Computed values

B on the Si site at the (131) twin boundary in C54 TiSi₂ (substituting for Si 1.1 Å from the boundary plane, one solute atom per 0.73 nm², with a the shortest axis and c the longest) was studied in r²SCAN (remark: not checked against measurements), where its E_seg relative to a substitutional site in bulk TiSi₂ (negative if bound) equals -0.65 eV. Within r²SCAN, B substituting for Si at the coincidence interface of C54 TiSi2(001) with Ta-terminated WC-type TaN(0001) (substituting on the most open Si site, one solute atom per 1.38 nm², matched at 7:19 surface cells, rotated by 4.2°, TaN strained by -1.2% and -1.8%, with a the shortest axis and c the longest) (remark: not checked against measurements; an idealized interface, with no sites tried inside the TaN; the host has moments that may be an artifact; the solute relaxes over 1 Å off that site) is found to have an E_seg relative to a substitutional site in bulk TiSi₂ (negative if bound) of -0.42 eV. S substituting for Ti at the coincidence interface of C54 TiSi2(001) with Ti-terminated TiN(111) (substituting on the most open Ti site, one solute atom per 1.38 nm², matched at 7:19 surface cells, rotated by 4.2°, TiN strained by -3.1% and -3.6%, with a the shortest axis and c the longest) was studied in r²SCAN (remark: not checked against measurements; an idealized interface, with no sites tried inside the TiN; may not be fully relaxed; the host has moments that may be an artifact; the interface was relaxed in a higher electronic state), where its E_seg relative to a substitutional site in bulk TiSi₂ (negative if bound) equals -3.37 eV. P substituting for Ti at the coincidence interface of C54 TiSi2(001) with Si-terminated 3C-SiC(111) (one solute atom per 0.59 nm², matched at 3:7 surface cells, rotated by 10.7°, SiC strained by 1.6% and 1%, with a the shortest axis and c the longest) was studied in r²SCAN (remark: not checked against measurements; an idealized interface, with no sites tried inside the SiC; the two sides sheared, so it depends on the coverage; the solute relaxes over 1 Å off that site), where its E_seg at the most stable segregation site, relative to a substitutional site in bulk TiSi₂ (negative if bound) equals -2.91 eV. Within r²SCAN+rVV10, Cl substituting for Si at the coincidence interface of C54 TiSi2(001) with two sheets of graphene (substituting on the most compressed Si site, one solute atom per 0.59 nm², matched at 1:4 surface cells, rotated by 0.1°, graphene strained by -2.8% and -3.4%, with a the shortest axis and c the longest) (remark: not checked against measurements; an idealized interface, with no sites tried inside the graphene) is found to have an E_seg relative to a substitutional site in bulk TiSi₂ (negative if bound) of 0.56 eV. titanium substituted for silicon at the coherent interface between C54-phase TiSi₂(001) and oxygen-terminated alpha-quartz SiO₂(0001) (substituting for Si 1.3 Å from the interface plane, one antisite atom per 0.59 nm², matched at 1:1 surface cells, rotated by 0.1°, SiO2 strained by -2.9% and -3.4%, with a the shortest axis and c the longest) was studied in r²SCAN (remark: not checked against measurements; an idealized interface, with no sites tried inside the SiO2), where its E_seg relative to a substitutional site in bulk TiSi₂ (negative if bound) equals -1.12 eV.